Simulation summary

gaseous Fe(CO)2(NO)2⁺, doublet, cation of: dicarbonyldinitrosyliron by ωB97X-D3(BJ) -> Hirshfeld charge on the Fe atom 0.29 e, Hirshfeld charge on each carbonyl ligand 0.24 e, Hirshfeld charge on each nitrosyl ligand 0.12 e, Hirshfeld spin population on the Fe atom 2.76, Hirshfeld spin population on each carbonyl ligand 0.04, Hirshfeld spin population on each nitrosyl ligand -0.92